Computed values

According to r2SCAN+rVV10, a surface Cu atom (bonded to 9 Cu, and to N of the adsorbate; 0.1 Å above the adsorbate-free surface's top heavy atom; one of 2 alike) beside the adsorbed product of the step NH3 → NH2* + H* (NH3 dissociates at a bond to H) on clean Cu(111) surface (surface coverage 1.14 nm⁻²) (remark: the product may have lower forms) has a smallest bond length d(Cu–Cu) of 2.50 Å, a maximum bond distance r_max(Cu–Cu) of 2.61 Å and a Cu–N bond length to the adsorbate of 1.96 Å.